DFT results

HfO₂ (amorphous, 6.7 surface OH per nm²), Hf atom (in Cl3Hf; bonded to 3 Cl, and to 2 O of the surface) of the adsorbed product of the step O-H* + HfCl4 → O-HfCl3* + HCl, adsorption density 0.84 nm⁻² / r2SCAN ΔSCF on r2SCAN+rVV10 geometries (remark: not checked against measurements; one small patch, and a learned potential made the glass; the product may have lower forms; less sure for a transition metal in a compound) / hafnium 4f7/2 core-electron binding energy shift (ΔCEBE) from Hf bonded to 4 Cl in gaseous HfCl₄ -3.05 eV / Hf 4f7/2 binding-energy shift excluding final-state relaxation, relative to Hf coordinated to 4 Cl in gaseous HfCl₄ -2.10 eV / final-state component ΔE_final of the Hf 4f7/2 shift from Hf bonded to 4 Cl in HfCl₄ gas -0.95 eV